First-principles data

Fe (Im-3m), (100) cleavage through a layer of substitutional As on Fe sites, Γ_As = 3.22 nm⁻² (1 per 4 primitive 2D cells), cell charge q = 0, cleaved between atomic planes spaced by 1.39 Å by GGA-PBEsol (remark: not checked against measurements) → rigid ΔW_sep per As atom (doped minus pure crystal) -1.73 eV, theoretical cohesive strength for rigid-block separation 35.2 GPa, relative shift of the maximum traction from the pure-crystal value -14.3 %